Computed values

With MACE-MPA-0 (machine-learned potential), we obtain for trigonal Pb2GeSe3 (P-3m1, trigonal) ((10-10) in-plane biaxial strain of -0.5%) a strain energy of 0.306 meV/atom and a mean biaxial stress (tension positive) of -0.357 GPa.

With PET-OMAD-S (machine-learned potential), we obtain for tetragonal NbHfPb2O6 (P4/mmm, tetragonal) ((110) in-plane biaxial strain of +2.4%) a strain energy of 16.16 meV/atom and a mean biaxial stress (tension positive) of 7.613 GPa.